Computed values

compound & system & functional & remark & result \\
\hline
H/Si(111) at a coverage of one H on every top-layer Si atom & etch step (*Si)GeCl3 → *SiCl + GeCl2(g) (GeCl2 leaving), A$_{cell}$ = 1.15 nm² & transition-state theory on RPBE//r2SCAN+rVV10 & r2SCAN+rVV10 missed its lab check on barriers & log10 of the rate constant of crossing the barrier in s⁻¹ (25 °C) -4.2; log10 of the rate constant of crossing the barrier in s⁻¹ (250 °C) 3.3; log10 of the rate constant of crossing the barrier in s⁻¹ (600 °C) 7.2 \\
(100)-(2×1) Si$_{0.5}$Ge$_{0.5}$ with one H on each dimer atom & etch step (*Si)2(*SiH)GeF + HF(g) + H2O(g) → (*Si)2GeF2 + *SiH2 + H2O(g) (HF breaking the Ge-Si dimer bond, with H2O as the proton's relay), four-coordinate germanium site, initial bond distances 1.76 Å to fluorine and 2.40, 2.41 and 2.45 Å to silicon, 1.22 nm² cell & transition-state theory on RPBE//r2SCAN+rVV10 & r2SCAN+rVV10 missed its lab check on barriers; one random arrangement of the alloy & log10 of the rate constant of crossing the barrier in s⁻¹ (from the adsorbed state, 25 °C) -17.3; log10 of the rate constant of crossing the barrier in s⁻¹ (from the adsorbed state, 250 °C) -4.9; log10 of the rate constant of crossing the barrier in s⁻¹ (from the adsorbed state, 600 °C) 1.7 \\
hydroxylated α-cristobalite SiO$_2$(101) with 4.9 single silanols per nm² & reaction O-SiH3* + H2O → O-SiH2(OH)* + H2 (co-reactant's ligand exchange; following O-H* + SiH3(NiPr2) → O-SiH3* + HNiPr2; the grafted Si is bonded to one O of the surface), in-plane supercell area 1.63 nm² & transition-state theory on RPBE//r2SCAN+rVV10 & r2SCAN+rVV10 missed its lab check on barriers & log10 of the rate constant of crossing the barrier in s⁻¹ (from the adsorbed state, 300 °C) -1.5; log10 of the rate constant of crossing the barrier in s⁻¹ (from the adsorbed state, 400 °C) 0.2 \\